First-principles data

According to HSE06, MgCd2Zn3S6 (P31m) has an E_f of -1.0 eV/atom.